Simulation summary

Q: What does rev-vdW-DF2 give for the band of the Si-O stretch of OH bonded to Si (mixed with the motion of the slab's own bonds; 3 modes per cell) at the reacting site after the step O-H* + SiMe3(NMe2) → O-SiMe3* + HNMe2 on hydroxylated α-cristobalite SiO2(101) (single silanols, 4.9 OH/nm²) (1.6 nm² supercell) (remark: such values missed their lab check in r2SCAN+rVV10; the product may have lower forms)?
A: The intensity-weighted harmonic frequency ΣI_iω_i/ΣI_i is 943 cm⁻¹.